Simulation summary

## Sc9Al9S2N16 (space group P3), close pair
LAK results
remark: doubtful: it includes the strain energy of another functional's geometry
E_int of the pair (< 0 for attraction): -1.589 eV

## Mg2Cd4Zn4TeS9 (space group R3m), far pair
r2SCAN results
remark: doubtful: the cells may differ in a second way, such as a distortion that only some of them made, so their differences needn't come from the stated change
E_int of the pair (< 0 for attraction): -0.481 eV

## HfNb8N9 (space group Imm2, no. 44), close pair
r2SCAN results
E_int of the pair (< 0 for attraction): 0.071 eV

## Zr4Nb2CN5 (space group P3m1, no. 156), far pair
AM05 results
remark: doubtful: it includes the strain energy of another functional's geometry
E_int of the pair (< 0 for attraction): -0.522 eV

## Mg8O7N (space group P4/mmm, no. 123), far pair
PBE results
remark: doubtful: it includes the strain energy of another functional's geometry
E_int of the pair (< 0 for attraction): -0.314 eV

## MoWHO5 (space group Cm, no. 8), close pair
PBE results
E_int of the pair (< 0 for attraction): 0.139 eV

## BiSi15 (space group P1, no. 1), far pair
LDA results
E_int of the pair (< 0 for attraction): 0.134 eV

## Mg9Te8S (space group R3m, no. 160), far pair
LAK results
remark: doubtful: it includes the strain energy of another functional's geometry
E_int of the pair (< 0 for attraction): -0.118 eV

## Cs2Os4O11N (space group P1, no. 1), close pair
r2SCAN+SOC results
remark: doubtful: it includes the strain energy of another functional's geometry
E_int of the pair (< 0 for attraction): 0.250 eV

## W9Ga2Si16 (space group P1, no. 1), close pair
LDA results
remark: doubtful: it includes the strain energy of another functional's geometry
E_int of the pair (< 0 for attraction): 0.130 eV

## CdIn6As4Sb3 (space group P1, no. 1), far pair
r2SCAN results
E_int of the pair (< 0 for attraction): 0.086 eV

## B11SiAs2 (space group Cm, no. 8), middle pair
PBEsol results
remark: doubtful: the reference from which the result counts may be unsound
E_int of the pair (< 0 for attraction): 1.084 eV

## Al8As2PN5 (space group P1), close pair
MACE-MPA-0+D3(BJ) (machine-learned potential) results
E_int of the pair (< 0 for attraction): 1.585 eV

## Si7P (space group R-3m, no. 166), close pair
GFN1-xTB (tight binding) results
E_int of the pair (< 0 for attraction): -0.236 eV

## Y2TaNbO7N (space group P1), middle pair
CHGNet 0.3.0 (machine-learned potential) results
E_int of the pair (< 0 for attraction): 0.181 eV

## Sc6Ga2CN7 (space group Cm, no. 8), far pair
PBEsol results
remark: doubtful: it includes the strain energy of another functional's geometry
E_int of the pair (< 0 for attraction): 0.285 eV

## In7Sb7S7P2Te12 (space group P1), middle pair
rVV10 results
remark: doubtful: the cells may differ in a second way, such as a distortion that only some of them made, so their differences needn't come from the stated change
E_int of the pair (< 0 for attraction): 0.175 eV

## Hf5AlN8 (space group Pm, no. 6), close pair
vdW-DF-C09 results
remark: doubtful: it includes the strain energy of another functional's geometry
E_int of the pair (< 0 for attraction): 0.271 eV

## Ca6Cu3Al19Sn2 (space group P2, no. 3), far pair
r2SCAN results
remark: doubtful: it includes the strain energy of another functional's geometry
E_int of the pair (< 0 for attraction): 0.449 eV

## K4Ta2Sb2O11N (space group P4mm, no. 99), middle pair
PBEsol results
remark: doubtful
E_int of the pair (< 0 for attraction): -0.336 eV

## AlSi5Ge6 (space group P3m1, no. 156), close pair
LDA results
remark: doubtful
E_int of the pair (< 0 for attraction): 0.397 eV

## Al7SnSe6S2 (space group Cm, no. 8), far pair
r2SCAN+D3(BJ) results
remark: doubtful: the reference from which the result counts may be unsound
E_int of the pair (< 0 for attraction): -0.132 eV

## ordered LiI0.875Br0.125 (space group I4/mmm, no. 139), far pair
r2SCAN results
remark: doubtful: it includes the strain energy of another functional's geometry
E_int of the pair (< 0 for attraction): 0.014 eV

## GaSn7Ge8 (space group P-4m2, no. 115), far pair
GFN1-xTB (tight binding) results
E_int of the pair (< 0 for attraction): 0.276 eV